Computed values

InPdMgY in F-43m; r²SCAN; mean Bader basin volume V_Bader of Y: 15.9 Å3; mean Bader basin volume V_Bader of Mg: 6.8 Å3; mean Bader basin volume V_Bader of Pd: 30.3 Å3; mean Bader basin volume V_Bader of In: 32.1 Å3
AlAuMn in P4/mmm; r²SCAN; mean Bader basin volume V_Bader of Mn: 13.9 Å3; mean Bader basin volume V_Bader of Au: 22.7 Å3; mean Bader basin volume V_Bader of Al: 9.6 Å3